Simulation summary

MnAlTaO6 (P42nm)
functional: HSE06 hybrid DFT
calculated energy band gap: 2.5 eV

HgGaTe2I (Cm)
functional: r²SCAN+rVV10
mean atomic volume: 34 Å^3/atom

ZnGeF$_{4}$ (Cc)
functional: r2SCAN meta-GGA
calculated min. direct gap: 3.99 eV

Li4Mn3V(PO4)4 (Pm)
functional: r²SCAN+U
spin-spiral energy gain over the lowest collinear state: 0.0 meV per magnetic atom
relative reduction in the energy cost of a spin twist due to competing magnetic couplings: 20 %
departure from collinearity between the closest mutually rotated neighbouring moments in the spiral: 0.00 °
twist rate of the spin spiral: 0 ° per nm

CdSrSb$_{2}$O$_{7}$ (Imma)
functional: HSE06 hybrid DFT
calculated energy band gap: 3.3 eV

GaFeNi$_{2}$ (Fm$\bar{3}$m), double counting: fixed, bands: r2scan, kelvin: 600
functional: r²SCAN+DMFT at 600 K with a fixed double counting, paramagnetic
calculated paramagnetic-phase band gap from dynamical mean-field theory: 0.0 eV
largest long-lived local moment along one axis in paramagnetic DMFT: 2.48 Bohr magnetons
largest equal-time local moment along one axis in DMFT: 2.70 Bohr magnetons

AlNi$_{2}$Ti$_{3}$ (Fd$\bar{3}$m)
functional: r2SCAN meta-GGA
mean atomic volume: 14 Å^3/atom

Ru$_{3}$Cr (P6$_{3}$/mmc), spin polarization neglected
functional: r2SCAN meta-GGA
elastic shear modulus: 165 GPa
Young's modulus E: 423 GPa